Task: estimate the PET-MAD-S 1.6 (machine-learned potential) result for Ba2ZrTiO6 (space group P4mm) (-1% uniaxial strain along [100]).
Answer: lowest q = 0 optical phonon frequency ν_opt (minus sign if imaginary) 93.17 cm-1

Q: What does GGA-PBE give for B1 O3 Sb1 (space group P2_1/m)?
A: The lowest q = 0 optical phonon frequency ν_opt (minus sign if imaginary) is -98.52 cm-1.

Q: What does PET-MAD-S 1.6 (machine-learned potential) give for C1 Hf2 Mo1 N2 (space group P3m1)?
A: The lowest q = 0 optical phonon frequency ν_opt (minus sign if imaginary) is 81.19 cm-1.

Q: What does GGA-PBE give for zirconium silicate (space group P-42_1m)?
A: The lowest q = 0 optical phonon frequency ν_opt (minus sign if imaginary) is 36.16 cm-1, the relative permittivity ε_r (electronic contribution, averaged over directions) is 4.617, the long-wavelength refractive index n_∞ averaged over polarisation directions is 2.149 and the refractive index difference n_e − n_o is 0.108.
Measurements on ZrSiO4 (phase not stated) find an electronic permittivity of 3.8 (refractive index squared). Measurements on ZrSiO4 (zircon, I41/amd) find a refractive index of 1.95 (average value) and a size of the birefringence of 0.055 (single crystal, visible).

Q: What does GFN1-xTB (tight binding) give for SiGe (space group P1) (at 10 GPa)?
A: The lowest q = 0 optical phonon frequency ν_opt (minus sign if imaginary) is 63.49 cm-1.

Q: What does SevenNet-l3i5 (machine-learned potential) give for rutile tin dioxide (+0.75% axial strain in the [100] direction)?
A: The lowest q = 0 optical phonon frequency ν_opt (minus sign if imaginary) is 113.8 cm-1.

Q: What does GFN1-xTB (tight binding) give for Al1 As3 Ga2 (space group Imm2) (ε_biax = +1.6% in the (001) plane, all other strains zero)?
A: The lowest q = 0 optical phonon frequency ν_opt (minus sign if imaginary) is 63.74 cm-1.

Task: estimate the PET-MAD-S 1.6 (machine-learned potential) result for Ge2 Si1 (space group C2/m) (+1% biaxial strain parallel to (001)).
Answer: lowest q = 0 optical phonon frequency ν_opt (minus sign if imaginary) 92.01 cm-1

Task: estimate the GFN1-xTB (tight binding) result for anatase (titanium dioxide) (-2% biaxial strain parallel to (100)).
Answer: lowest q = 0 optical phonon frequency ν_opt (minus sign if imaginary) -42.56 cm-1

Task: estimate the PET-MAD-S 1.6 (machine-learned potential) result for Cd2 Ge1 Hf1 O6 (space group R3).
Answer: lowest q = 0 optical phonon frequency ν_opt (minus sign if imaginary) 113.0 cm-1

Task: estimate the GFN1-xTB (tight binding) result for wurtzite gallium arsenide.
Answer: lowest q = 0 optical phonon frequency ν_opt (minus sign if imaginary) 47.01 cm-1

Task: estimate the GGA-PBEsol result for Be2 S4 Se1 Zn3 (space group R3m).
Answer: lowest q = 0 optical phonon frequency ν_opt (minus sign if imaginary) 46.85 cm-1, relative permittivity ε_r (electronic contribution, averaged over directions) 6.048, long-wavelength refractive index n_∞ averaged over polarisation directions 2.459 and refractive index difference n_e − n_o 0.030

Q: What does LDA give for rock-salt NaCl (space group Fm-3m) (+2% uniaxial strain along [001], other dimensions held) (remark: doubtful)?
A: The lowest q = 0 optical phonon frequency ν_opt (minus sign if imaginary) is 170.8 cm-1.

Task: estimate the PBE+U result for cuprous oxide (space group Pn-3m).
Answer: lowest q = 0 optical phonon frequency ν_opt (minus sign if imaginary) 57.78 cm-1

Task: estimate the PET-MAD-S 1.6 (machine-learned potential) result for Ag1 As1 F4 (space group Cmmm).
Answer: lowest q = 0 optical phonon frequency ν_opt (minus sign if imaginary) -317.5 cm-1

Task: estimate the PET-OMAD-S (machine-learned potential) result for B1 Cu2 Ga1 S4 (space group I-4).
Answer: lowest q = 0 optical phonon frequency ν_opt (minus sign if imaginary) 84.78 cm-1

Q: What does GGA-PBEsol give for Al2PAs (space group R3m) (+0.5% biaxial strain in the (0001) plane)?
A: The lowest q = 0 optical phonon frequency ν_opt (minus sign if imaginary) is 85.84 cm-1 and the relative permittivity ε_r (electronic contribution, averaged over directions) is 8.931.

Task: estimate the LDA result for rhombohedral lanthanum aluminate (space group R-3c) (+2% biaxial strain parallel to (0001)).
Answer: lowest q = 0 optical phonon frequency ν_opt (minus sign if imaginary) 73.18 cm-1

Task: estimate the PET-MAD-S 1.6+D3(BJ) (machine-learned potential) result for P2 Pb1 Sn1 (space group R3m) (+1.5% biaxial strain parallel to (0001)).
Answer: lowest q = 0 optical phonon frequency ν_opt (minus sign if imaginary) 39.17 cm-1

Task: estimate the MACE-MPA-0+D3(BJ) (machine-learned potential) result for Ba1 O6 Pb1 Zr2 (space group Amm2).
Answer: lowest q = 0 optical phonon frequency ν_opt (minus sign if imaginary) -38.22 cm-1

Task: estimate the PET-OMat-S (machine-learned potential) result for WC-type niobium nitride.
Answer: lowest q = 0 optical phonon frequency ν_opt (minus sign if imaginary) 519.0 cm-1

Q: What does GGA-PBEsol give for NiAs-type PtSn (space group P6_3/mmc) (-2% axial strain in the [11-20] direction)?
A: The lowest q = 0 optical phonon frequency ν_opt (minus sign if imaginary) is 76.49 cm-1.

Task: estimate the r2SCAN+rVV10 result for gold(I) chloride (space group P4_2/ncm).
Answer: lowest q = 0 optical phonon frequency ν_opt (minus sign if imaginary) 28.56 cm-1

Task: estimate the GGA-PBEsol result for InAlSb2 (space group Pmn21) (+0.75% biaxial strain in the (100) plane).
Answer: lowest q = 0 optical phonon frequency ν_opt (minus sign if imaginary) 28.40 cm-1